BaMnBiF [P4/nmm] by r²SCAN+rVV10 => one-dimensional rms displacement of Ba atoms at 0 K 0.039 Å, one-dimensional rms displacement of Mn atoms at 0 K 0.049 Å, one-dimensional rms displacement of Bi atoms at 0 K 0.035 Å, one-dimensional rms displacement of F atoms at 0 K 0.067 Å
Ba$_{2}$ZrVO$_{6}$ [I4/mmm] by r²SCAN+U => one-dimensional rms displacement of Ba atoms at 0 K 0.034 Å, one-dimensional rms displacement of Zr atoms at 0 K 0.032 Å, one-dimensional rms displacement of V atoms at 0 K 0.037 Å, one-dimensional rms displacement of O atoms at 0 K 0.058 Å
K$_{3}$CeY$_{2}$Se$_{6}$ [C2/m] by r²SCAN+rVV10 => one-dimensional rms displacement of K atoms at 0 K 0.061 Å, one-dimensional rms displacement of Ce atoms at 0 K 0.037 Å, one-dimensional rms displacement of Y atoms at 0 K 0.041 Å, one-dimensional rms displacement of Se atoms at 0 K 0.044 Å
LuBiO$_{3}$ [R3c] by r²SCAN => one-dimensional rms displacement of Lu atoms at 0 K 0.031 Å, one-dimensional rms displacement of Bi atoms at 0 K 0.033 Å, one-dimensional rms displacement of O atoms at 0 K 0.059 Å
CaNb2O6 [C2/m] by r²SCAN => one-dimensional rms displacement of Ca atoms at 0 K 0.051 Å, one-dimensional rms displacement of Nb atoms at 0 K 0.033 Å, one-dimensional rms displacement of O atoms at 0 K 0.059 Å
K$_{5}$Pr$_{4}$Si$_{4}$O$_{16}$F [I$\bar{4}$] by r²SCAN => one-dimensional rms displacement of K atoms at 0 K 0.054 Å, one-dimensional rms displacement of Pr atoms at 0 K 0.032 Å, one-dimensional rms displacement of Si atoms at 0 K 0.041 Å, one-dimensional rms displacement of O atoms at 0 K 0.059 Å, one-dimensional rms displacement of F atoms at 0 K 0.068 Å
CsLaCdTe$_{3}$ [Cmcm] by r²SCAN+rVV10 => one-dimensional rms displacement of Cs atoms at 0 K 0.052 Å, one-dimensional rms displacement of La atoms at 0 K 0.040 Å, one-dimensional rms displacement of Cd atoms at 0 K 0.047 Å, one-dimensional rms displacement of Te atoms at 0 K 0.043 Å
BiMnInO6 [P-31c] by r²SCAN+U => one-dimensional rms displacement of Bi atoms at 0 K 0.027 Å, one-dimensional rms displacement of Mn atoms at 0 K 0.035 Å, one-dimensional rms displacement of In atoms at 0 K 0.033 Å, one-dimensional rms displacement of O atoms at 0 K 0.054 Å
RuAsTe [P2$_{1}$/c] by r²SCAN => one-dimensional rms displacement of Ru atoms at 0 K 0.030 Å, one-dimensional rms displacement of As atoms at 0 K 0.035 Å, one-dimensional rms displacement of Te atoms at 0 K 0.031 Å
TiW [Fd$\bar{3}$m] by r²SCAN => one-dimensional rms displacement of Ti atoms at 0 K 0.043 Å, one-dimensional rms displacement of W atoms at 0 K 0.029 Å
LaPtGe [I4$_{1}$md] by r²SCAN => one-dimensional rms displacement of La atoms at 0 K 0.039 Å, one-dimensional rms displacement of Pt atoms at 0 K 0.035 Å, one-dimensional rms displacement of Ge atoms at 0 K 0.044 Å
MgMoF$_{6}$ [R$\bar{3}$] by r²SCAN+U => one-dimensional rms displacement of Mg atoms at 0 K 0.052 Å, one-dimensional rms displacement of Mo atoms at 0 K 0.036 Å, one-dimensional rms displacement of F atoms at 0 K 0.067 Å